Calculated properties

HLE17 gives a $\mathrm{Si_{C}}$ center (next to 3 Nb and 3 Ta) in hafnium tantalum niobium carbide Hf$_{2}$Ta$_{3}$Nb$_{2}$C$_{7}$ (R$\bar{3}$m) (14.3% Si) a near-Fermi-level density of states (DOS, window half-width ≈ 0.4 eV) of 0.453 states/eV per atom.

DFT (r2SCAN) predicts that a $\mathrm{Au_{Pt}}$ center in Cr3Si-type Ti$_{3}$Pt (1 in 8) has a near-Fermi-level density of states (DOS, window half-width ≈ 0.4 eV) of 1.147 states/eV per atom.

DFT (LDA) gives the copper cobalt gallium oxide CuCoGaO$_{4}$ (Imma) (remark: not the ground state) a near-Fermi-level density of states (DOS, window half-width ≈ 0.4 eV) of 0.714 states/eV per atom, a spin polarization near the Fermi level of -14.05 % and a maximum site-projected spin moment of 2.560 μ_B.

DFT (r2SCAN) gives a $\mathrm{As_{Al}}$ center in intermetallic MnCo$_{2}$Al (Fm$\bar{3}$m) (1 in 8) a near-Fermi-level density of states (DOS, window half-width ≈ 0.4 eV) of 0.580 states/eV per atom, a spin polarization near the Fermi level of 36.69 %, a total magnetization of the cell of 34.47 μ_B and a maximum site-projected spin moment of 3.025 μ_B.